1. La8Si5Sb in I-4: DFT-r2SCAN unscreened Drude plasma frequency ħω_p 1.33 eV, smallest principal Drude plasma energy ħω_p 1.08 eV, lowest plasmon energy ħω_pl 13.03 eV, absorptance averaged over the solar spectrum in the opaque limit 53 %, visible transmittance T_vis at a film thickness of 10 nm 31 %, width of the hyperbolic region 0.00 eV
2. C16H20CuMo6N6O22 in P-1: r²SCAN+rVV10 O 2p orbital occupancy per atom 4.8, VBM-referenced center of mass of the occupied O 2p partial DOS -3.42 eV, N 2p orbital occupancy per atom 3.2, VBM-referenced center of mass of the occupied N 2p partial DOS -6.23 eV, H 1s orbital occupancy per atom 0.5, VBM-referenced center of mass of the occupied H 1s partial DOS -7.03 eV